Calculated properties

trigonal OsLaNaH6 in No. 156 by r2SCAN+rVV10 -> ΔH_f -0.49 eV per atom
hexagonal RhKO2 in No. 194 by r²SCAN -> ΔH_f -1.28 eV per atom
BaCd2Sn2 in I4/mmm by r²SCAN -> energy width of the hyperbolic regime 0.27 eV, chroma in the L*a*b* color space 0.00, color coordinate L* 79, a* (CIE 1976 L*a*b*) 0.00, b* 0.00, minimum principal-axis plasma energy ħω_p,min 2.80 eV
tetragonal calcium dichloride in No. 137 by HSE -> calculated lowest direct bandgap 6.32 eV [measured: CaCl2 (Pnnm): band gap = 10.5 eV (single crystal, XPS and quantum yield)]
NaInPb6 in P-6m2 by r²SCAN -> ΔH_f -0.06 eV per atom
KNa2Cu3P2 in R-3m by r²SCAN -> ΔH_f -0.44 eV per atom
hexagonal Zr4N3S in No. 194 by r²SCAN -> mean atomic volume 13.4 Å³ per atom
rhombohedral Cd5AuMg2Li2 in No. 166 by r²SCAN -> ΔH_f -0.26 eV per atom
K3BAs2 in C2/c by an independent-particle absorption spectrum (r2SCAN+rVV10, shifted to HSE06's gap) (remark: by direct transitions alone, 0.52 eV above the indirect gap) -> absorption onset (α = 1 μm⁻¹) 2.63 eV
chalcopyrite-type CuPN2, temperature: 300 by Boltzmann equation in PBEsol -> average lattice thermal conductivity at 300 K (PBEsol) 14.7 W/m·K
hexagonal BeLi2Si in No. 194 by phonons alone in r2SCAN, at 300 K -> electron mean free path λ at 300 K (r2SCAN) 21.5 nm
La3BiN in Pm-3m by anisotropic Eliashberg theory in PBEsol -> superconducting transition temperature from anisotropic Eliashberg theory 4.5 K
orthorhombic PtCaP in No. 26 by r2SCAN+rVV10 -> net magnetization 0.00 μ_B/atom
hexagonal CaBaGe4 in No. 191 by GGA-PBEsol -> ΔH_f -0.48 eV per atom
trigonal Ru3P2 in No. 164 by r²SCAN -> mean atomic volume 13.8 Å³ per atom
orthorhombic Ga2RaS4 in No. 66, temperature: 300 by r²SCAN -> four-phonon contribution to the total scattering rate of heat-carrying phonons at 300 K (BTE, r2SCAN) 8 %, phonon MFP at 50% of cumulative κ_L at 300 K from the Boltzmann transport equation with r2SCAN 24.3 nm
orthorhombic NbRbS3 in No. 36 by r2SCAN+rVV10 -> net magnetization 0.00 μ_B/atom
orthorhombic Cs3SbO4 in No. 62 by r2SCAN+rVV10 (remark: without LO-TO splitting) -> highest-frequency Γ mode without LO–TO splitting 729 cm⁻¹
RbAuF6 in R-3 by r²SCAN -> density ρ 5.16 g/cm3, formation energy with respect to competing phases -175 meV/atom
monoclinic Cd2MgTeO6 in No. 14 by DD-r2SCANH with spin-orbit coupling -> calculated VBM–CBM gap 4.59 eV
NaSr2Ge2N2 in P21/m by r2SCAN+rVV10 -> mean atomic volume 21.7 Å³ per atom
hexagonal trisodium bismuthide in No. 194 by r2SCAN+rVV10 -> net magnetization 0.00 μ_B/atom
trigonal MoTa2 in No. 164 by r²SCAN -> Fermi velocity (RMS average) 5.35 10⁵ m/s
monoclinic TaMgSrN3 in No. 9 by r2SCAN, of the electrons alone, at long wavelengths -> RI 2.219, birefringence Δn 0.071